DFT results

Calculations on AgCuZn₂ (space group Pmmn) (on the lattice of PdCuZn2) with PBEsol yield an intrinsic resistivity at 300 K of 4.6 uOhm cm.

Calculations on PdZn₃ (space group Cmcm) with PBEsol yield an intrinsic resistivity at 300 K of 10.1 uOhm cm.

Calculations on LaLu₃O₆ (space group Pmn2₁) (+2% biaxial strain in the (100) plane, other dimensions held) with r2SCAN (remark: without LO-TO splitting) yield a highest phonon wavenumber at q = 0 (without LO–TO splitting) of 578 cm⁻¹.

Calculations on TaPt₅ (space group C2/m) with r2SCAN yield a unit-cell edge length a of 8.988 angstrom, a unit-cell edge length b of 3.898 angstrom, a lattice parameter c of 5.628 angstrom, a calculated density of 20.62 g/cm^3, a mean nearest-neighbor separation of 2.741 angstrom and an angle β between the conventional lattice vectors a and c of 109.2 degrees.

With r2SCAN, we obtain for TiMoSSe3 (space group P3m1) (+0.8% biaxial strain in the (0001) plane) a density of states N(E) averaged over approximately E_F ± 0.2 eV of 0.326 states/eV per atom.

With r2SCAN, we obtain for BeLi₂SiTe₄ (space group I-4) (remark: without LO-TO splitting) a highest phonon wavenumber at q = 0 (without LO–TO splitting) of 435 cm⁻¹.

Calculations on Cr₂MoFe (space group Fm-3m) (on the lattice of V2MoFe) with PBEsol+SOC yield a density of states N(E) averaged over approximately E_F ± 0.2 eV of 1.180 states/eV per atom, a largest on-site spin moment of 2.122 μ_B and a maximum absolute site-resolved orbital moment m_orb of 0.058 μ_B.

With rVV10, we obtain for Sn₄TiS₄Se₆ (space group P3m1) (+1.5% biaxial strain in the (0001) plane) a lowest optical phonon frequency at Γ (imaginary shown as negative) of -75.82 cm⁻¹.